Calculated properties

[r2SCAN+D3(BJ)] Mg4Au3Sn in R-3m: N(E) within ~0.2 eV of EF = 0.281 states/eV per atom
[DFT (r2SCAN)] Cd3MnS3Se in P4/mmm, no. 123 (remark: not the ground state): formation energy per atom = -0.7 eV per atom